DFT results

When Al2Si2O7 [C2/c] (gap: G0W0, wavelength: 308, thickness: 500) is calculated with r2SCAN with independent particles and G0W0's gap, at 308 nm, the refractive index n at 308 nm (below the direct band gap) is 1.59 and the birefringence at 308 nm (if below the direct band gap) is 0.013.
When La2SnTe (lanthanum tin telluride) [C2/c] is calculated with DFT (r2SCAN), the shear modulus is 28 GPa and the E-modulus is 71 GPa.
When BaAu2SnS4 (barium gold tin sulfide) [I222] is calculated with r2SCAN+rVV10, the shear modulus is 12 GPa and the E-modulus is 32 GPa.
We ran r2SCAN+rVV10 on kesterite copper zinc silicon sulfide and found that its magnetic moment is 0.00 μB per atom.